Simulation summary

Within HSE06-D3(BJ)//r²SCAN+rVV10 with a ωB97M-V cluster correction, the etch step (*Si)3CH + Cl(g) → (*Si)3C• + HCl(g) (Cl• taking H) on 4H-SiC(000-1), with one H on each top C atom (0.98 nm² cell) (remark: not checked against measurements; on the hexagonally stacked one of this polytype's two terraces; without the halogen atom's spin-orbit coupling) is found to have an energy of reaction between the separated reactants and the separated products of -0.03 eV.

Al(C₂H₅)(acac)* → Al(C₂H₅)* + acac* over the Al-terminated Ni₂Al₃(10-11) slab (acac: acetylacetonate) was studied in rev-vdW-DF2 (remark: this method puts whole depositions too far uphill), where its energy of reaction with all species adsorbed separately equals 0.24 eV.

Within PBE0-D3(BJ) on r²SCAN+rVV10 geometries, the reaction Sn-O + HBr → Sn-Br + H-O of one molecule with one Sn-O bond in amorphous SnO2 (at one 2.17 Å bond picked as typical, with the attacked Sn bonded to 6 O, and the leaving O to 3 Sn at angles of 101° and 106° to the bond) (remark: the same calculation in r2SCAN+rVV10 missed its lab check on reaction energies; a learned potential made the glass; other bonds change too; the search is unsure in glasses with a metal; the molecule falls apart with no barrier) is found to have an energy change on reaction, starting from the free gas and the gas-free glass (negative when favoured) of 0.94 eV.

the reaction Ta((CH3)3CN)(N(CH3)2)2(NH2)* + H* → Ta((CH3)3CN)(N(CH3)2)(NH2)* + HN(CH3)2* on N-terminated ε-TaN(10-11) was studied in RPBE//rev-vdW-DF2 (remark: this method puts whole depositions too far uphill), where its energy of reaction with all species adsorbed separately equals -0.34 eV.

CH₃N(CH₃)CH₂CHN(CH₃)CH₃* → CH₃N(CH₃)CH₂CH* + N(CH₃)₂* on the Ni/Si-terminated NiSi(010) surface (b < a < c) was studied in optB88-vdW//rev-vdW-DF2 (remark: not checked against measurements), where its energy of reaction with all species adsorbed separately equals -0.82 eV.

splitting of Ti(CH₃)Cl₃* into TiCl₃* + CH₃* on the mixed silicon/titanium-terminated Ti₅Si₃(0001) surface was studied in optB88-vdW//rev-vdW-DF2 (remark: this method puts whole depositions too far uphill; the program warned about an electronic state), where its energy of reaction with all species adsorbed separately equals -1.88 eV.

Si₂H₆* → SiH₃SiH₂* + H* on Ni-precovered, Si-terminated NiSi₂(111) (15.6 Ni/nm²) (1.15 nm² of surface per periodic cell) was studied in rev-vdW-DF2 (remark: not checked against measurements; the surface itself rearranges; an adsorbate has partly split), where its energy of reaction with all species adsorbed separately equals 0.23 eV.

The etch step *Pd + *F → PdF(g) (the Pd is an adatom, and takes F from the terrace) on Pd(111) with 1.0×10¹⁴ cm⁻² F adsorbed on the terrace (simulation cell with a 1.05 nm² cross-section parallel to the surface) was studied in r²SCAN+rVV10 (remark: not checked against measurements; r2SCAN+rVV10's magnetism here may be an artefact; the open-shell product is less sure), where its E_rxn to the isolated products equals 2.93 eV and its product desorption energy equals 3.02 eV.

the Si₂Cl₆* → SiCl₂SiCl₃* + Cl* elementary reaction on Si-terminated IrSi ((011) facet, axes b < a < c) with an P precoverage of 10.2 per nm² (1.57 nm² of surface per periodic cell) was studied in r²SCAN+rVV10//rev-vdW-DF2 (remark: not checked against measurements; the surface itself rearranges; the layer rearranges into a higher form than its reference, and a lower one may exist; an adsorbed state may be short-lived), where its energy of reaction with all species adsorbed separately equals 0.31 eV.

Within r²SCAN on r²SCAN+rVV10 geometries, the reaction Al-O + H2 → Al-H + H-O of one molecule with one Al-O bond in Al₃O₃N in non-crystalline form (one typical 1.84 Å Al–O bond, bonded neighbours: 3 O and 1 N for the target Al, 3 Al for the outgoing O, whose back-bonds lie at 112° and 141° to the bond) (remark: the same calculation in r2SCAN+rVV10 missed its lab check on reaction energies; a learned potential made the glass; other bonds change too; the search is unsure in glasses with a metal; the molecule falls apart with no barrier) is found to have an energy change on reaction, starting from the free gas and the gas-free glass (negative when favoured) of 2.03 eV.

Within RPBE//r²SCAN+rVV10, the etch step *NH + HCl(g) → Cl (on 2 Mo) + *NH-H (HCl splitting its H-Cl bond; once the site has reacted with 1 HCl) on unmodified β-Mo₂N(001) surface (simulation cell with a 1.44 nm² cross-section parallel to the surface) (remark: not checked against measurements; its electronic state is in doubt; r2SCAN+rVV10's magnetism here may be an artefact; the surface is metastable, as it has a lower form) is found to have a ΔE from the separated reactants to the product of -0.64 eV.

CH₃CC* → CH₂CC* + H* on the Si-terminated Mo₅Si₃(110) surface was studied in r²SCAN+rVV10//rev-vdW-DF2 (remark: not checked against measurements), where its energy of reaction with all species adsorbed separately equals 0.33 eV.

Within optB88-vdW//rev-vdW-DF2, the reaction SiH3CH3* → SiH2CH3* + H* on Si-terminated tetragonal WSi2(112) precovered with 4.0 N(CH3)2 per nm² (1.24 nm² cell) (remark: not checked against measurements) is found to have an energy of reaction with all species adsorbed separately of -0.56 eV.

Within RPBE//rev-vdW-DF2, the reaction Al(CH3)* → Al* + CH3* on Al-terminated Al3Ti(110) precovered with 5.7 Al(CH3) per nm² (1.4 nm² of surface per periodic cell) (remark: this method puts whole depositions too far uphill; the layer rearranges into a lower form than its reference; the layer has a lower arrangement that the search missed; the search may have missed a lower arrangement of the layer) is found to have an energy of reaction with all species adsorbed separately of 0.03 eV.

the reaction H2O2* → 2 OH* on Ir(111) precovered with 2.5 Me-amd per nm² (1.61 nm² cell, Me-amd: N,N'-dimethylacetamidinate) was studied in rev-vdW-DF2 (remark: not checked against measurements), where its energy of reaction with all species adsorbed separately equals -2.23 eV.

SiH₂I₂* → SiHI₂* + H* over Si-terminated tetragonal MoSi₂(112) in the presence of 2.4 (CH₃)₃CN per nm² (1.65 nm² of surface per periodic cell) was studied in r²SCAN+rVV10//rev-vdW-DF2 (remark: not checked against measurements), where its energy of reaction with all species adsorbed separately equals -1.26 eV.

the reaction Al(N(CH3)2)(CH3)2* → Al(N(CH3)2)(CH3)* + CH3* on Al-terminated D023-ZrAl3(110) was studied in optB88-vdW//rev-vdW-DF2 (remark: this method puts whole depositions too far uphill), where its energy of reaction with all species adsorbed separately equals -0.11 eV.

Within r²SCAN+rVV10, the reaction Te (adatom) + P (top layer) → Te (top layer) + P (adatom) (an adatom's exchange into the top layer) on clean (110)-oriented InP surface (cell cross-section 1.47 nm² parallel to the surface) (remark: not checked against measurements) is found to have an E_rxn of 0.29 eV.

The etch step (*Ge)(*GeH)2GeH + H(g) → Ge-H-Ge, with the radical bridging the two atoms whose bond has parted (H• breaking the Ge-Ge chain bond) on Ge(110), with one H on each top Ge atom (1.36 nm² cell) was studied in RPBE//r²SCAN+rVV10 (remark: not checked against measurements; the product isn't quite the equation's), where its reaction energy from separated reactants to product at the most favorable site found equals -0.46 eV.

Within optB88-vdW//rev-vdW-DF2, splitting of Al(CH₃)Cl₂* into AlCl₂* + CH₃* on the mixed aluminum/ruthenium-terminated RuAl(110) surface (remark: this method puts whole depositions too far uphill) is found to have an energy of reaction with all species adsorbed separately of 0.17 eV.

Within r²SCAN+rVV10, the reaction SiMe3* → SiMe2* + Me* (further dissociation; following SiMe3(NMe2) → SiMe3* + NMe2*; the grafted Si is bonded to one Rh of the surface) on bare Rh(111) (0.99 nm² cell) (remark: not checked against measurements; r2SCAN+rVV10's magnetism here may be an artefact) is found to have an E_rxn of -0.16 eV and a reaction energy to the product at the most stable site found of -0.23 eV.

Within r²SCAN+rVV10, the reaction Si-Si + H2 → Si-H + H-Si of one molecule with one Si-Si bond in amorphous SiO_x (x = 1.5) in a supercell of composition Si₄₄O₆₆ (arithmetic mean across 2 typical bonds) (remark: this method missed its lab check on reaction energies; the glass is a bond-switching model) is found to have an energy change on reaction, starting from the free gas and the gas-free glass (negative when favoured) of 0.55 eV.

The reaction Si-O + HCl → Si-Cl + H-O of one molecule with one Si-O bond in Si₂₈B₆P₄O₇₅ glass (a borophosphosilicate with Si, B and P in the atomic proportions 14:3:2) (single 1.62 Å bond picked for low TS energy, attacked Si 4-fold coordinated by O, leaving O 2-fold coordinated by Si, bond angle at that O 137°) was studied in r²SCAN on r²SCAN+rVV10 geometries (remark: the same calculation in r2SCAN+rVV10 missed its lab check on reaction energies; the glass is a bond-switching model), where its energy change on reaction, starting from the free gas and the gas-free glass (negative when favoured) equals 0.79 eV.

The reaction CH3* + H* → CH4(g) (recombinative desorption) at two bonded surface atoms (Ga-CH3 and As-H) on otherwise adsorbate-free GaAs(110) slab with an applied in-plane strain of +1.5% (cell cross-section 1.39 nm² parallel to the surface) was studied in r²SCAN+rVV10 (remark: not checked against measurements), where its energy of reaction to the separated products equals -0.11 eV, its ΔE_rxn (adsorbed products, before desorption) equals -0.30 eV and its desorption energy of the gaseous product equals 0.19 eV.